compound, space group, functional, result
Ni2FeSbO6 (10-17), R3, r2SCAN+U, γ_surf 1.27 J m-2
Au2RuO5, Pbam, r2SCAN meta-GGA, D_calc 8.66 g cm⁻³; signed distance to the hull of all other phases (positive above) 56 meV atom⁻¹; E_coh 3.90 eV/atom; DOS at the Fermi level 0.34 per eV per atom
ZnCoO2, Pmn21, r2SCAN+U, atomic volume 11.9 Å3/atom
Ca4P2Se, I-42d, r2SCAN meta-GGA, theoretical direct band gap 2.14 eV
MoTcBr7, P2/c, r2SCAN+rVV10, magnetic moment 0.00 μB/atom
cubic antiperovskite Mg3SbN, -, r2SCAN meta-GGA, atomic volume 16.4 Å3/atom
BiPaCl8, Pnma, HSE06 hybrid DFT, theoretical direct band gap 3.62 eV
Y2Cu2MgS5, P2_1/c, r2SCAN+rVV10, enthalpy of formation -1.62 eV/atom